compound  space group  system  method  remark  CBM depth below vacuum [eV]  expt.
SnLi$_2$N$_2$  P-3m1, #164  (11-20)-oriented surface, slab thickness = 4.9 Å  r2SCAN meta-GGA  -  3.6  -
chalcopyrite zinc tin phosphide  -  (110)-oriented surface, slab thickness = 4.0 Å  DFT (PBEsol)  -  4.3  ZnSnP2 (chalcopyrite, I-42d): electron affinity 4.25 eV
rutile-type silica  -  (001)-oriented surface, slab thickness = 5.4 Å  HSE06@PBE  -  3.2  SiO2 (phase not stated): electron affinity 0.9 eV
HgGeSe$_2$  Pmn2$_1$, #31  (100)-oriented surface, slab thickness = 9.8 Å  DFT (PBEsol)  -  5.0  -
BiSbSe$_2$Te  -  ultrathin sheet  DFT-LDA  doubtful  4.5  -
AlBN$_2$  Cm, #8  (010)-oriented surface, slab thickness = 8.2 Å  HSE06@PBE  -  2.4  -
SiSn  R-3m  (11-20) surface, 4.2 Å film, hydrogen-capped  DFT (PBE)  -  3.3  -
rock-salt RbBr  Fm-3m  (110) surface, 14.5 Å film  r2SCAN meta-GGA  -  1.2  -